Calculated properties

Compound; Case; Functional; Remark; Activation barrier (from the adsorbed state) [eV]; Transition-state energy (relative to the separated reactants) [eV]; Reverse barrier (from the adsorbed products) [eV]; Overall barrier (largest rise from any state to a later one, desorption included) [eV]
α-cristobalite SiO2(101) with 4.9 F per nm²; ligand transfer F* + CH3OH → OCH3* + HF, which hands OCH3 to a top Si atom (originally bonded to 3 O and 1 F), 1.63 nm² cell; rev-vdW-DF2//r²SCAN+rVV10; r2SCAN+rVV10 missed its lab check on barriers; 1.11; 0.77; 0.81; 1.11